DFT results

At the DFT (r2SCAN) level, Mg-doped tetragonal (P42/nmc) ZrO2 with Mg on 3.12% of cation sites and compensating vacancies on 1.56% of O sites (in-plane lattice fixed to the polar phase's (111) plane at 0% biaxial strain, most stable orientation of this phase, one Zr31MgO63 special quasirandom structure) (remark: the same calculation in r2SCAN+rVV10 missed its lab check) shows a mean static permittivity (at fixed strain) of 52.9, a static permittivity normal to the film (at fixed strain, with its fourfold axis at about 55° to the film's normal) of 51.6, a lowest principal static permittivity (at fixed strain) of 18.9, a middle principal static permittivity (at fixed strain) of 68.4 and a highest principal static permittivity (at fixed strain) of 71.4.

At the DFT (LDA) level, Y-doped tetragonal (P42/nmc) Hf0.5Zr0.5O2 with Y on 12.5% of cation sites and compensating vacancies on 3.12% of O sites (σ = 0, single SQS configuration, Hf14Zr14Y4O62) (remark: the same calculation in r2SCAN+rVV10 missed its lab check) shows a mean static permittivity (at fixed strain) of 31.0, a lowest principal static permittivity (at fixed strain) of 25.7, a middle principal static permittivity (at fixed strain) of 33.2 and a highest principal static permittivity (at fixed strain) of 34.1.

According to DFT (LDA), polar orthorhombic (Pca2_1) ZrO2, Mo on 12.5% of cation sites, compensating cation vacancies on 6.25% of cation sites (σ = 0, single SQS configuration, Zr26Mo4O64) has a mean static permittivity (at fixed strain) of 29.0, a static permittivity along the long axis a (at fixed strain) of 22.9, a static permittivity along b (at fixed strain) of 31.1 and a static permittivity along the polar axis c (at fixed strain) of 32.9.

According to DFT (LDA), anatase TiO2 co-doped with 1 B substituting for Ti and 1 interstitial H per 8 formula units (stress-free P1 cell, most stable atomic arrangement found, axes from the ideal anatase lattice (a ≤ b), evaluated for a single domain at 0 K with strain clamped) (remark: the same calculation in r2SCAN+rVV10 missed its lab check; the cell is polar, so this may be a frozen ferroelectric's response) has a mean static permittivity of 35.5, a static permittivity along a of 41.8, a static permittivity along b of 44.5 and a static permittivity along c of 20.3.

According to r2SCAN+rVV10, ZrO2 (polar orthorhombic, No. 29) doped with Nb on 3.12% of cation sites and N on 1.56% of anion sites (σ = 0, single SQS configuration, Zr31NbO63N) has a mean static permittivity (at fixed strain) of 25.6, a static permittivity along the long axis a (at fixed strain) of 21.6, a static permittivity along b (at fixed strain) of 27.5 and a static permittivity along the polar axis c (at fixed strain) of 27.9.

According to DFT (r2SCAN), Be-doped tetragonal (P42/nmc) HfO2 with Be on 3.12% of cation sites and compensating vacancies on 1.56% of O sites (in-plane lattice fixed to the polar phase's (001) plane at -2% biaxial strain, most stable orientation of this phase, one Hf31BeO63 special quasirandom structure) (remark: the same calculation in r2SCAN+rVV10 missed its lab check; the tetragonal cell is distorted, and is tetragonal only on average) has a mean static permittivity (at fixed strain) of 32.1, a static permittivity normal to the film (at fixed strain, with its fourfold axis in the film's plane) of 38.0, a lowest principal static permittivity (at fixed strain) of 18.2, a middle principal static permittivity (at fixed strain) of 36.0 and a highest principal static permittivity (at fixed strain) of 42.1.

At the DFT (LDA) level, Y-doped ferroelectric orthorhombic HfO2 (Pca2_1, 12.5% of cation sites) with charge-compensating vacancies on 3.12% of the O sites and the dopants successively filling adjacent cation planes perpendicular to the a axis (relaxed lattice, Hf28Y4O62 simulation cell) shows a mean static permittivity (at fixed strain) of 22.7, a static permittivity along the long axis a (at fixed strain) of 19.4, a static permittivity along b (at fixed strain) of 23.0 and a static permittivity along the polar axis c (at fixed strain) of 25.7.

According to DFT (PBEsol), tetragonal (P42/nmc) ZrO2 with Co on 3.12% of the cation sites and compensating vacancies on 1.56% of the O sites (stress-free, one quasi-random Zr31CoO63 cell) (remark: the same calculation in r2SCAN+rVV10 missed its lab check) has a mean static permittivity (at fixed strain) of 50.3, a lowest principal static permittivity (at fixed strain) of 20.6, a middle principal static permittivity (at fixed strain) of 64.0 and a highest principal static permittivity (at fixed strain) of 66.3.

According to r2SCAN+rVV10 with PBEsol's Born charges and ε∞, TiO2 with a rutile-type crystal structure ((110) film clamped to the lattice of RuO2, space group Cmm2, the ideal rutile cell's axes a ≤ b, single domain at 0 K and fixed strain) (remark: this method missed its lab check; the cell is polar, so this may be a frozen ferroelectric's response; undoped rutile TiO2 comes out much too soft) has a mean static permittivity of 120, a static permittivity normal to the film of 172, a static permittivity along a of 134, a static permittivity along b of 134 and a static permittivity along c of 92.8.

According to DFT (r2SCAN), tetragonal P42/nmc HfO2 with La and Nb substituting 6.25% and 6.25% of the cations, respectively (in-plane lattice fixed to the polar phase's (001) plane at -2% biaxial strain, most stable orientation of this phase, one Hf28La2Nb2O64 special quasirandom structure) (remark: the same calculation in r2SCAN+rVV10 missed its lab check; the tetragonal cell is distorted, and is tetragonal only on average) has a mean static permittivity (at fixed strain) of 27.1, a static permittivity normal to the film (at fixed strain, with its fourfold axis along the film's normal) of 18.7, a lowest principal static permittivity (at fixed strain) of 18.5, a middle principal static permittivity (at fixed strain) of 29.2 and a highest principal static permittivity (at fixed strain) of 33.5.

According to DFT (PBEsol), monoclinic HfO2 (P21/c) with 6.25% of its metal sites occupied by Sn and 3.12% of its O sites empty, the vacancies being uncompensated (σ = 0, single SQS configuration, Hf30Sn2O62) (remark: not checked against measurements) has a mean static permittivity (at fixed strain) of 19.5, a mean optical permittivity of 5.19, a lowest principal static permittivity (at fixed strain) of 16.5, a middle principal static permittivity (at fixed strain) of 20.2 and a highest principal static permittivity (at fixed strain) of 21.7.

At the r2SCAN+rVV10 level, Hf0.5Zr0.5O2:Ti (9.38 cat%) in the monoclinic P21/c phase (σ = 0, single SQS configuration, Zr15Hf14Ti3O64) shows a mean static permittivity (at fixed strain) of 20.2, a lowest principal static permittivity (at fixed strain) of 16.0, a middle principal static permittivity (at fixed strain) of 21.3 and a highest principal static permittivity (at fixed strain) of 23.4.

At the DFT (LDA) level, perovskite-type CaHfO3 (film orientation: (111), biaxial strain: +2%, SG: P21/c, axes: pseudocubic a ≤ b ≤ c, T: 0 K, single domain, constant strain) (remark: not checked against measurements) shows a mean static permittivity of 32.7, a static permittivity normal to the film of 32.2, a static permittivity along a of 25.2, a static permittivity along b of 25.2 and a static permittivity along c of 47.8.

According to DFT (r2SCAN), Pca2₁ Hf0.5Zr0.5O2 with 3.12% Si on the cation sites (σ = 0, single SQS configuration, Zr16Hf15SiO64) has a mean static permittivity (at fixed strain) of 23.9, a static permittivity along the long axis a (at fixed strain) of 20.7, a static permittivity along b (at fixed strain) of 25.5 and a static permittivity along the polar axis c (at fixed strain) of 25.4.

According to DFT (PBEsol), perovskite (SrTiO3)_4 containing 1 substitutional Ba at Sr positions ((001) film at +3% biaxial strain, space group Pm, pseudocubic axes a ≤ b, single domain at 0 K and fixed strain) (remark: the same calculation in r2SCAN+rVV10 missed its lab check; for one orientation of the dopants; the cell is polar, so this may be a frozen ferroelectric's response; omits the quantum motion that keeps real SrTiO3 non-polar) has a mean static permittivity of 51.2, a static permittivity normal to the film of 68.1, a static permittivity along a of 41.4, a static permittivity along b of 44.3 and a static permittivity along c of 68.1.

At the DFT (PBEsol) level, tetragonal (P42/nmc) Hf0.5Zr0.5O2 with Ta on 3.12% of the cation sites and N on 1.56% of the anion sites (stress-free, one quasi-random Zr16Hf15TaO63N cell) (remark: the same calculation in r2SCAN+rVV10 missed its lab check; functionals disagree widely) shows a mean static permittivity (at fixed strain) of 69.5, a lowest principal static permittivity (at fixed strain) of 19.5, a middle principal static permittivity (at fixed strain) of 84.6 and a highest principal static permittivity (at fixed strain) of 104.5.

At the DFT (LDA) level, HfO2 (polar orthorhombic, No. 29) doped with La and Mo on 6.25% and 3.12% of the cation sites respectively (σ = 0, single SQS configuration, Hf29La2MoO64) shows a mean static permittivity (at fixed strain) of 23.6, a static permittivity along the long axis a (at fixed strain) of 20.8, a static permittivity along b (at fixed strain) of 26.4 and a static permittivity along the polar axis c (at fixed strain) of 23.7.

At the DFT (PBEsol) level, vacancy-compensated La-doped ZrO2 (monoclinic, P21/c) with 6.25% La on cation sites and 1.56% vacancies on O sites (in-plane lattice fixed to the polar phase's (001) plane at +2% biaxial strain, most stable orientation of this phase, one Zr30La2O63 special quasirandom structure) (remark: not checked against measurements) shows a mean static permittivity (at fixed strain) of 21.5, a static permittivity normal to the film (at fixed strain, with its long axis in the film's plane and its twofold axis in the film's plane) of 24.6, a mean optical permittivity of 5.24, a lowest principal static permittivity (at fixed strain) of 18.3, a middle principal static permittivity (at fixed strain) of 21.7 and a highest principal static permittivity (at fixed strain) of 24.6.

At the hybrid DFT (HSE06) level, vacancy-compensated Sr-doped Hf0.75Zr0.25O2 (monoclinic, P21/c) with 6.25% Sr on cation sites and 3.12% vacancies on O sites (σ = 0, single SQS configuration, Hf23Zr7Sr2O62) shows a mean static permittivity (at fixed strain) of 17.8, a lowest principal static permittivity (at fixed strain) of 15.4, a middle principal static permittivity (at fixed strain) of 18.8 and a highest principal static permittivity (at fixed strain) of 19.3.

At the DFT (PBEsol) level, HfO2:Ce (12.5 cat%) in the monoclinic P21/c phase (in-plane lattice fixed to the polar phase's (111) plane at +2% biaxial strain, most stable orientation of this phase, one Hf28Ce4O64 special quasirandom structure) (remark: not checked against measurements) shows a mean static permittivity (at fixed strain) of 21.6, a static permittivity normal to the film (at fixed strain, with its long axis at about 55° to the film's normal, its twofold axis at about 55° to the film's normal and the normal within its obtuse angle) of 22.5, a mean optical permittivity of 5.46, a lowest principal static permittivity (at fixed strain) of 18.7, a middle principal static permittivity (at fixed strain) of 22.5 and a highest principal static permittivity (at fixed strain) of 23.7.

According to r2SCAN+rVV10, P42/nmc-phase HfO2 with 3.12% La and 3.12% Gd cation substitution, compensated by vacancies on 1.56% of the O sites (σ = 0, single SQS configuration, Hf30LaGdO63) (remark: this method missed its lab check; the tetragonal cell is distorted, and is tetragonal only on average) has a mean static permittivity (at fixed strain) of 29.1, a lowest principal static permittivity (at fixed strain) of 21.5, a middle principal static permittivity (at fixed strain) of 31.9 and a highest principal static permittivity (at fixed strain) of 34.0.

According to DFT (r2SCAN), the polar Pca2₁ phase of Hf0.5Zr0.5O2 with 12.5 cat.% Tb and compensating vacancies on 3.12% of O sites (σ = 0, single SQS configuration, Hf14Zr14Tb4O62) has a mean static permittivity (at fixed strain) of 24.8, a static permittivity along the long axis a (at fixed strain) of 21.0, a static permittivity along b (at fixed strain) of 25.0 and a static permittivity along the polar axis c (at fixed strain) of 28.4.

According to DFT (r2SCAN), tetragonal P42/nmc HfO2 with Gd and Nb substituting 6.25% and 6.25% of the cations, respectively (σ = 0, single SQS configuration, Hf28Gd2Nb2O64) (remark: the same calculation in r2SCAN+rVV10 missed its lab check; the tetragonal cell is distorted, and is tetragonal only on average; linear only in small fields) has a mean static permittivity (at fixed strain) of 47.0, a lowest principal static permittivity (at fixed strain) of 20.4, a middle principal static permittivity (at fixed strain) of 47.8 and a highest principal static permittivity (at fixed strain) of 72.8.

According to hybrid DFT (HSE06), monoclinic HfO2 (P21/c) with Al on 6.25% of its metal sites, 1.56% of its O sites vacant as charge compensation and an extra 1.56% vacant without it (σ = 0, single SQS configuration, Hf30Al2O62) (remark: not checked against measurements) has a mean static permittivity (at fixed strain) of 16.7, a mean optical permittivity of 4.30, a lowest principal static permittivity (at fixed strain) of 14.4, a middle principal static permittivity (at fixed strain) of 17.1 and a highest principal static permittivity (at fixed strain) of 18.8.

At the r2SCAN+rVV10 level, the polar Pca2₁ phase of HfO2 with 12.5 cat.% Sc and compensating vacancies on 3.12% of O sites ((001) film, in-plane biaxial strain -2%, a single quasi-random Hf28Sc4O62 configuration) (remark: not checked against measurements) shows a mean static permittivity (at fixed strain) of 20.0, a static permittivity normal to the film (at fixed strain) of 22.6, a mean optical permittivity of 4.68, a static permittivity along the long axis a (at fixed strain) of 17.8, a static permittivity along b (at fixed strain) of 19.7 and a static permittivity along the polar axis c (at fixed strain) of 22.6.

At the DFT (PBEsol) level, the polar Pca2₁ phase of Hf0.5Zr0.5O2 with 12.5 cat.% Al and compensating vacancies on 3.12% of O sites (σ = 0, single SQS configuration, Hf14Zr14Al4O62) (remark: a more distorted form of the stress-free polar phase is lower; linear only in small fields) shows a mean static permittivity (at fixed strain) of 30.4, a static permittivity along the long axis a (at fixed strain) of 22.1, a static permittivity along b (at fixed strain) of 29.2 and a static permittivity along the polar axis c (at fixed strain) of 39.8.

At the DFT (LDA) level, the polar Pca2₁ phase of ZrO2 with 3.12 cat.% Be and compensating vacancies on 1.56% of O sites (σ = 0, single SQS configuration, Zr31BeO63) shows a mean static permittivity (at fixed strain) of 27.1, a static permittivity along the long axis a (at fixed strain) of 22.0, a static permittivity along b (at fixed strain) of 27.3 and a static permittivity along the polar axis c (at fixed strain) of 32.1.

At the DFT (r2SCAN) level, the polar Pca2₁ phase of Hf0.5Zr0.5O2 with 3.12 cat.% Ca and compensating vacancies on 1.56% of O sites ((001) film, in-plane biaxial strain -3%, a single quasi-random Zr16Hf15CaO63 configuration) (remark: not checked against measurements) shows a mean static permittivity (at fixed strain) of 21.7, a static permittivity normal to the film (at fixed strain) of 24.7, a mean optical permittivity of 4.84, a static permittivity along the long axis a (at fixed strain) of 18.7, a static permittivity along b (at fixed strain) of 21.8 and a static permittivity along the polar axis c (at fixed strain) of 24.7.

According to r2SCAN+rVV10, polar orthorhombic (Pca21) ZrO2 with N on 3.12% of the anion sites and H on 3.12% of the anion sites (relaxed lattice, Zr32O60N2H2 simulation cell) has a mean static permittivity (at fixed strain) of 24.9, a static permittivity along the long axis a (at fixed strain) of 21.5, a static permittivity along b (at fixed strain) of 25.6 and a static permittivity along the polar axis c (at fixed strain) of 27.6.

At the DFT (r2SCAN) level, Fe-doped tetragonal (P42/nmc) Hf0.5Zr0.5O2 with Fe on 6.25% of cation sites and compensating vacancies on 1.56% of O sites (σ = 0, single SQS configuration, Hf15Zr15Fe2O63) (remark: the same calculation in r2SCAN+rVV10 missed its lab check; the cell is held, and may deform if free; linear only in small fields; functionals disagree widely) shows a mean static permittivity (at fixed strain) of 63.0, a lowest principal static permittivity (at fixed strain) of 19.9, a middle principal static permittivity (at fixed strain) of 57.2 and a highest principal static permittivity (at fixed strain) of 112.0.

At the r2SCAN+rVV10 level, tetragonal (P42/nmc) Hf0.5Zr0.5O2 with Sn on 6.25% of the cation sites (stress-free, one quasi-random Hf15Zr15Sn2O64 cell) (remark: this method missed its lab check; functionals disagree widely) shows a mean static permittivity (at fixed strain) of 72.1, a lowest principal static permittivity (at fixed strain) of 17.8, a middle principal static permittivity (at fixed strain) of 79.1 and a highest principal static permittivity (at fixed strain) of 119.3.

According to DFT (r2SCAN), ZrO2 (polar orthorhombic, No. 29) doped with Mg and Ta on 3.12% and 6.25% of the cation sites respectively (σ = 0, single SQS configuration, Zr29Ta2MgO64) has a mean static permittivity (at fixed strain) of 26.2, a static permittivity along the long axis a (at fixed strain) of 22.0, a static permittivity along b (at fixed strain) of 28.5 and a static permittivity along the polar axis c (at fixed strain) of 28.0.